With PBEsol, we obtain for ZnCd₃S₃Te [Pm, No. 6] a mean interatomic distance between cadmium and its 4 nearest neighbouring atoms of 2.574 Å.
With PBEsol, we obtain for Li2Mg3CdSc2Te8 [C2] a mean interatomic distance between cadmium and its 4 nearest neighbouring atoms of 2.822 Å and a mean interatomic distance between magnesium and its 4 nearest neighbouring atoms of 2.793 Å.
With r2SCAN, we obtain for Mg5CdSe6 [C2/m] a mean interatomic distance between cadmium and its 4 nearest neighbouring atoms of 2.807 Å and a mean interatomic distance between magnesium and its 4 nearest neighbouring atoms of 2.741 Å.
Calculations on Ag4CdHgBr8 [Amm2] with HSE06 yield a mean interatomic distance between cadmium and its 4 nearest neighbouring atoms of 2.629 Å.
With HSE06, we obtain for Hg₂Cd₃Se₂Te₃ [Cm, No. 8] a mean interatomic distance between cadmium and its 4 nearest neighbouring atoms of 2.788 Å.
With HSE06, we obtain for ZnCd₂Mg₂S₃Se₂ [Cm, No. 8] a mean interatomic distance between cadmium and its 4 nearest neighbouring atoms of 2.582 Å and a mean interatomic distance between magnesium and its 4 nearest neighbouring atoms of 2.508 Å.
With r2SCAN, we obtain for Zn3CdHg6S2Te8 [Cm] a mean interatomic distance between cadmium and its 4 nearest neighbouring atoms of 2.750 Å and a mean interatomic distance between zinc and its 4 nearest neighbouring atoms of 2.597 Å.
With PBEsol, we obtain for ordered Cd₀.₇₅Zn₀.₂₅Te [Cm, No. 8] a mean interatomic distance between cadmium and its 4 nearest neighbouring atoms of 2.801 Å.
Calculations on Cd₃Zn₅Hg₂S₂Te₈ [P1, No. 1] with r2SCAN yield a mean interatomic distance between cadmium and its 4 nearest neighbouring atoms of 2.763 Å.
Calculations on CdAl₂Ag₃Ba₃Ge₆ [F222, No. 22] with r2SCAN yield a mean interatomic distance between cadmium and its 4 nearest neighbouring atoms of 2.797 Å.
With r2SCAN, we obtain for Cd₃Zn₃Hg₄S₆Te₄ [Cm, No. 8] a mean interatomic distance between cadmium and its 4 nearest neighbouring atoms of 2.662 Å and a mean interatomic distance between zinc and its 4 nearest neighbouring atoms of 2.492 Å.
Calculations on Cd₂ZnPbSSe₃ [Pm, No. 6] with HSE06 yield a mean interatomic distance between cadmium and its 4 nearest neighbouring atoms of 2.640 Å and a mean interatomic distance between zinc and its 4 nearest neighbouring atoms of 2.472 Å.
With r2SCAN, we obtain for Ga₉CdZn₂La₃ [F222, No. 22] a mean interatomic distance between cadmium and its 4 nearest neighbouring atoms of 2.688 Å.
Calculations on HgCdMg₂Se₄ [Cm, No. 8] with r2SCAN yield a mean interatomic distance between cadmium and its 4 nearest neighbouring atoms of 2.658 Å and a mean interatomic distance between mercury and its 4 nearest neighbouring atoms of 2.680 Å.
With HSE06, we obtain for ordered Zn₀.₇₅Cd₀.₂₅Se [Amm2, No. 38] a mean interatomic distance between cadmium and its 4 nearest neighbouring atoms of 2.627 Å.